Calculated properties

Crystal, Symmetry, Case, Functional, Remark, Result
HfV3N4 (hafnium vanadium nitride), P4/mmm, in the HfTi3N4 lattice, optB88-vdW, doubtful, DOS within ~0.2 eV of E_F 0.890 states/eV per atom; spin polarization near E_F 21.71 %; maximum local spin moment 0.880 Bohr magnetons
GaSb (gallium antimonide), P4/mmm, under 6 GPa pressure, DFT (PBE), -, DOS within ~0.2 eV of E_F 0.454 states/eV per atom
NaCl-type ScS, -, -, r2SCAN meta-GGA, -, DOS within ~0.2 eV of E_F 0.515 states/eV per atom; mean Fermi speed 7.505 10⁵ m/s; Voigt–Reuss–Hill shear modulus 60.97 GPa; Young's modulus (Voigt–Reuss–Hill average) 153.7 GPa; elastic stiffness coefficient c11 256.7 GPa; elastic stiffness coefficient c12 32.01 GPa
D022 TaAl3, -, under 16 GPa pressure, vdW-DF-C09, -, DOS within ~0.2 eV of E_F 0.127 states/eV per atom
intermetallic NiCu2Al, P2/m, (010)-plane biaxial strain: +2.4%, optB88-vdW, -, DOS within ~0.2 eV of E_F 0.433 states/eV per atom; mean Fermi speed 5.475 10⁵ m/s; strain energy E_s 8.842 meV/atom; avg. in-plane stress (+ = tension) 4.732 GPa
CoNiAl2, P21, at 9 GPa, r2SCAN+rVV10, -, DOS within ~0.2 eV of E_F 0.704 states/eV per atom
La3Si2, P4/mbm, -, DFT (PBE), -, DOS within ~0.2 eV of E_F 1.133 states/eV per atom
BaSi2 (barium silicide), P6/mmm, -, DFT (PBEsol), -, DOS within ~0.2 eV of E_F 0.579 states/eV per atom; mean Fermi speed 5.516 10⁵ m/s
LuNiFeO4, R3m, "+3.6% biaxial strain in the (0001) plane, other dimensions held", DFT (PBE), doubtful, DOS within ~0.2 eV of E_F 0.861 states/eV per atom; spin polarization near E_F 1.85 %; strain energy E_s 30.05 meV/atom
MnP-type WP, Pnma, (001)-plane biaxial strain: +2.25%, RPBE, -, DOS within ~0.2 eV of E_F 0.452 states/eV per atom
NbMoN2 (niobium molybdenum nitride), Pmm2, (001)-plane biaxial strain: -1.2%, optB88-vdW, -, DOS within ~0.2 eV of E_F 0.411 states/eV per atom; strain energy E_s 7.465 meV/atom; avg. in-plane stress (+ = tension) -9.245 GPa
ordered Mg0.5Cd0.5Te, P4/mmm, under uniaxial strain of -1.5% in the [001] direction, r2SCAN meta-GGA, -, DOS within ~0.2 eV of E_F 0.160 states/eV per atom; mean Fermi speed 4.150 10⁵ m/s; strain energy E_s 1.495 meV/atom; σ_uniaxial (tensile > 0) -1.234 GPa